Computed values

| Crystal | Symmetry | Case | Theory | Remark | E_form [eV] |
|---|---|---|---|---|---|
| hexagonal barium tantalum sulfide BaTaS3 | P63/mmc | neutral Ta vacancy, 30 atoms per supercell, pure elements as reference | DFT (PBEsol) | doubtful: it includes the strain energy of another functional's geometry | 2.22 |
| ScPb2TaO6 | Amm2 | neutral O interstitial, 30-atom cell, from the pure elements | r2SCAN meta-GGA | - | 0.93 |